{"formula": "gaseous AlH2(CH3CH(CH3)O)", "case": "10 Pa in N2 carrier gas at 100 Pa", "xc": "unimolecular rate theory on CCSD(T)//PBE0-D3(BJ)", "remark": "the same calculation in ωB97M-V missed its lab check on main-group rates", "log10 of an upper bound on the total one-step unimolecular decomposition rate in s⁻¹ (100 °C)": -8.7, "log10 of an upper bound on the total one-step unimolecular decomposition rate in s⁻¹ (200 °C)": -3.1, "log10 of an upper bound on the total one-step unimolecular decomposition rate in s⁻¹ (300 °C)": 0.4, "log10 of an upper bound on the total one-step unimolecular decomposition rate in s⁻¹ (400 °C)": 2.3, "temperature at which an upper bound on the total one-step unimolecular decomposition rate reaches 0.01 s⁻¹ [°C]": 225}
{"formula": "gaseous Rh(CH2CHCH2)(CO)2", "case": "10 Pa in N2 carrier gas at 100 Pa", "xc": "unimolecular rate theory on ωB97M-V//PBE0-D3(BJ)", "remark": "this method missed its lab check on main-group rates", "log10 of an upper bound on the total one-step unimolecular decomposition rate in s⁻¹ (100 °C)": -6.5, "log10 of an upper bound on the total one-step unimolecular decomposition rate in s⁻¹ (200 °C)": -1.3, "log10 of an upper bound on the total one-step unimolecular decomposition rate in s⁻¹ (300 °C)": 1.8, "log10 of an upper bound on the total one-step unimolecular decomposition rate in s⁻¹ (400 °C)": 3.7, "temperature at which an upper bound on the total one-step unimolecular decomposition rate reaches 0.01 s⁻¹ [°C]": 185}
{"formula": "gaseous Co(iPr-dad)2", "case": "10 Pa in 100 Pa of N2, iPr-dad: 1,4-diisopropyl-1,4-diazabutadiene", "xc": "unimolecular rate theory on ωB97M(2)//PBE0-D3(BJ)", "remark": "the same calculation in ωB97M-V missed its lab check on main-group rates; faster routes may be missing", "log10 of an upper bound on the total one-step unimolecular decomposition rate in s⁻¹ (100 °C)": -11.5, "log10 of an upper bound on the total one-step unimolecular decomposition rate in s⁻¹ (200 °C)": -4.8, "log10 of an upper bound on the total one-step unimolecular decomposition rate in s⁻¹ (300 °C)": -0.5, "log10 of an upper bound on the total one-step unimolecular decomposition rate in s⁻¹ (400 °C)": 2.5, "temperature at which an upper bound on the total one-step unimolecular decomposition rate reaches 0.01 s⁻¹ [°C]": 260}
{"formula": "gaseous CH3CH(CH3)CH3", "case": "10 Pa in N2 carrier gas at 100 Pa", "xc": "unimolecular rate theory on PBE0-D3(BJ)", "remark": "the same calculation in ωB97M-V missed its lab check on main-group rates; faster routes may be missing", "log10 of an upper bound on the total one-step unimolecular decomposition rate in s⁻¹ (100 °C)": -29.6, "log10 of an upper bound on the total one-step unimolecular decomposition rate in s⁻¹ (200 °C)": -19.1, "log10 of an upper bound on the total one-step unimolecular decomposition rate in s⁻¹ (300 °C)": -12.3, "log10 of an upper bound on the total one-step unimolecular decomposition rate in s⁻¹ (400 °C)": -7.5, "temperature at which an upper bound on the total one-step unimolecular decomposition rate reaches 0.01 s⁻¹ [°C]": 575}
{"formula": "gaseous Mo((CH3)3CN)2Cl2", "case": "10 Pa in 100 Pa of N2", "xc": "unimolecular rate theory on ωB97M(2)//PBE0-D3(BJ)", "remark": "the same calculation in ωB97M-V missed its lab check on main-group rates", "log10 of an upper bound on the total one-step unimolecular decomposition rate in s⁻¹ (100 °C)": -18.3, "log10 of an upper bound on the total one-step unimolecular decomposition rate in s⁻¹ (200 °C)": -10.9, "log10 of an upper bound on the total one-step unimolecular decomposition rate in s⁻¹ (300 °C)": -5.6, "log10 of an upper bound on the total one-step unimolecular decomposition rate in s⁻¹ (400 °C)": -1.8, "temperature at which an upper bound on the total one-step unimolecular decomposition rate reaches 0.01 s⁻¹ [°C]": 395}
{"formula": "gaseous ZrCp2Cl2", "case": "10 Pa in N2 carrier gas at 100 Pa", "xc": "unimolecular rate theory on PBE0-D3(BJ)", "remark": "the same calculation in ωB97M-V missed its lab check on main-group rates", "log10 of an upper bound on the total one-step unimolecular decomposition rate in s⁻¹ (100 °C)": -29.2, "log10 of an upper bound on the total one-step unimolecular decomposition rate in s⁻¹ (200 °C)": -18.7, "log10 of an upper bound on the total one-step unimolecular decomposition rate in s⁻¹ (300 °C)": -11.8, "log10 of an upper bound on the total one-step unimolecular decomposition rate in s⁻¹ (400 °C)": -7.0, "temperature at which an upper bound on the total one-step unimolecular decomposition rate reaches 0.01 s⁻¹ [°C]": 550}
{"formula": "gaseous CH2CO", "case": "10 Pa in 100 Pa of N2", "xc": "unimolecular rate theory on ωB97M-V//PBE0-D3(BJ)", "remark": "this method missed its lab check on main-group rates; faster routes may be missing; the fastest channel needs a change of spin, so may be far slower", "log10 of an upper bound on the total one-step unimolecular decomposition rate in s⁻¹ (100 °C)": -33.1, "log10 of an upper bound on the total one-step unimolecular decomposition rate in s⁻¹ (200 °C)": -23.4, "log10 of an upper bound on the total one-step unimolecular decomposition rate in s⁻¹ (300 °C)": -17.1, "log10 of an upper bound on the total one-step unimolecular decomposition rate in s⁻¹ (400 °C)": -12.7}
{"formula": "gaseous AlF3", "case": "10 Pa in N2 carrier gas at 100 Pa", "xc": "unimolecular rate theory on CCSD(T)//PBE0-D3(BJ)", "remark": "the same calculation in ωB97M-V missed its lab check on main-group rates", "log10 of an upper bound on the total one-step unimolecular decomposition rate in s⁻¹ (100 °C)": -75.7, "log10 of an upper bound on the total one-step unimolecular decomposition rate in s⁻¹ (200 °C)": -56.9, "log10 of an upper bound on the total one-step unimolecular decomposition rate in s⁻¹ (300 °C)": -44.7, "log10 of an upper bound on the total one-step unimolecular decomposition rate in s⁻¹ (400 °C)": -36.2}
{"formula": "gaseous CuF", "case": "10 Pa in N2 carrier gas at 100 Pa", "xc": "unimolecular rate theory on ωB97M(2)//PBE0-D3(BJ)", "remark": "the same calculation in ωB97M-V missed its lab check on main-group rates", "log10 of an upper bound on the total one-step unimolecular decomposition rate in s⁻¹ (100 °C)": -49.9, "log10 of an upper bound on the total one-step unimolecular decomposition rate in s⁻¹ (200 °C)": -37.9, "log10 of an upper bound on the total one-step unimolecular decomposition rate in s⁻¹ (300 °C)": -30.1, "log10 of an upper bound on the total one-step unimolecular decomposition rate in s⁻¹ (400 °C)": -24.7}
{"formula": "gaseous TiF3", "case": "10 Pa in N2 carrier gas at 100 Pa", "xc": "unimolecular rate theory on ωB97M-V//PBE0-D3(BJ)", "remark": "this method missed its lab check on main-group rates", "log10 of an upper bound on the total one-step unimolecular decomposition rate in s⁻¹ (100 °C)": -70.3, "log10 of an upper bound on the total one-step unimolecular decomposition rate in s⁻¹ (200 °C)": -52.6, "log10 of an upper bound on the total one-step unimolecular decomposition rate in s⁻¹ (300 °C)": -41.1, "log10 of an upper bound on the total one-step unimolecular decomposition rate in s⁻¹ (400 °C)": -33.1}
{"formula": "gaseous TiCpCl3", "case": "10 Pa in N2 carrier gas at 100 Pa", "xc": "unimolecular rate theory on ωB97M(2)//PBE0-D3(BJ)", "remark": "the same calculation in ωB97M-V missed its lab check on main-group rates", "log10 of an upper bound on the total one-step unimolecular decomposition rate in s⁻¹ (100 °C)": -26.8, "log10 of an upper bound on the total one-step unimolecular decomposition rate in s⁻¹ (200 °C)": -17.0, "log10 of an upper bound on the total one-step unimolecular decomposition rate in s⁻¹ (300 °C)": -10.7, "log10 of an upper bound on the total one-step unimolecular decomposition rate in s⁻¹ (400 °C)": -6.3, "temperature at which an upper bound on the total one-step unimolecular decomposition rate reaches 0.01 s⁻¹ [°C]": 540}
{"formula": "gaseous WO2Br2", "case": "10 Pa in 100 Pa of N2", "xc": "unimolecular rate theory on ωB97M-V//PBE0-D3(BJ)", "remark": "this method missed its lab check on main-group rates", "log10 of an upper bound on the total one-step unimolecular decomposition rate in s⁻¹ (100 °C)": -34.1, "log10 of an upper bound on the total one-step unimolecular decomposition rate in s⁻¹ (200 °C)": -23.8, "log10 of an upper bound on the total one-step unimolecular decomposition rate in s⁻¹ (300 °C)": -17.2, "log10 of an upper bound on the total one-step unimolecular decomposition rate in s⁻¹ (400 °C)": -12.7}
{"formula": "gaseous AlH2(EtCp)", "case": "10 Pa in N2 carrier gas at 100 Pa", "xc": "unimolecular rate theory on CCSD(T)//PBE0-D3(BJ)", "remark": "the same calculation in ωB97M-V missed its lab check on main-group rates", "log10 of an upper bound on the total one-step unimolecular decomposition rate in s⁻¹ (100 °C)": -14.9, "log10 of an upper bound on the total one-step unimolecular decomposition rate in s⁻¹ (200 °C)": -8.9, "log10 of an upper bound on the total one-step unimolecular decomposition rate in s⁻¹ (300 °C)": -5.0, "log10 of an upper bound on the total one-step unimolecular decomposition rate in s⁻¹ (400 °C)": -2.3, "temperature at which an upper bound on the total one-step unimolecular decomposition rate reaches 0.01 s⁻¹ [°C]": 410}
{"formula": "gaseous HfF4", "case": "10 Pa in 100 Pa of N2", "xc": "unimolecular rate theory on CCSD(T)//PBE0-D3(BJ)", "remark": "the same calculation in ωB97M-V missed its lab check on main-group rates; faster routes may be missing", "log10 of an upper bound on the total one-step unimolecular decomposition rate in s⁻¹ (100 °C)": -78.3, "log10 of an upper bound on the total one-step unimolecular decomposition rate in s⁻¹ (200 °C)": -57.0, "log10 of an upper bound on the total one-step unimolecular decomposition rate in s⁻¹ (300 °C)": -43.9, "log10 of an upper bound on the total one-step unimolecular decomposition rate in s⁻¹ (400 °C)": -35.0}
{"formula": "gaseous NbF5", "case": "10 Pa in N2 carrier gas at 100 Pa", "xc": "unimolecular rate theory on ωB97M-V//PBE0-D3(BJ)", "remark": "this method missed its lab check on main-group rates; faster routes may be missing", "log10 of an upper bound on the total one-step unimolecular decomposition rate in s⁻¹ (100 °C)": -54.0, "log10 of an upper bound on the total one-step unimolecular decomposition rate in s⁻¹ (200 °C)": -38.3, "log10 of an upper bound on the total one-step unimolecular decomposition rate in s⁻¹ (300 °C)": -28.5, "log10 of an upper bound on the total one-step unimolecular decomposition rate in s⁻¹ (400 °C)": -21.6}
{"formula": "gaseous IrH(CO)4", "case": "10 Pa in N2 carrier gas at 100 Pa", "xc": "unimolecular rate theory on CCSD(T)//PBE0-D3(BJ)", "remark": "the same calculation in ωB97M-V missed its lab check on main-group rates", "log10 of an upper bound on the total one-step unimolecular decomposition rate in s⁻¹ (100 °C)": 2.9, "log10 of an upper bound on the total one-step unimolecular decomposition rate in s⁻¹ (200 °C)": 4.7, "log10 of an upper bound on the total one-step unimolecular decomposition rate in s⁻¹ (300 °C)": 5.6, "log10 of an upper bound on the total one-step unimolecular decomposition rate in s⁻¹ (400 °C)": 6.1}